First-principles data

## fluorinated ZnO(10-10) surface of wurtzite, 11.9 F per nm², surface Zn atom (bonded to O and F, and to C of the adsorbate; 0.1 Å below the adsorbate-free surface's top heavy atom) beside reacted InMe3 (split into C2H6In (on F and O) and CH3 (on Zn)), coverage 0.75 per nm²
PBEsol ΔSCF on r2SCAN+rVV10 geometries results
remark: its lab check passed, but had no case like this; the surface is metastable, as it has a lower form; its calibration, in a metal, may not carry over; other products may be lower
BE(Zn 2p3/2) relative to E<sub>vac</sub> of the surface prior to adsorption (single-line experimental calibration): 1028.35 eV